Calculated properties

| Crystal | Space group | Case | experiment | Theory | Computed smallest direct gap [eV] |
|---|---|---|---|---|---|
| AlSb | F-43m | +1.5% biaxial strain in the (110) plane, other dimensions held | unstrained AlSb (F-43m): smallest direct gap 2.22 eV (300 K) | HSE06 | 1.909 |
| ordered Ga0.8Al0.2As | R3m, #160 | - | Ga0.8Al0.2As (alloy, F-43m): band gap 1.7 eV (film, host layers of quantum well solar cell) | LDA | 0.473 |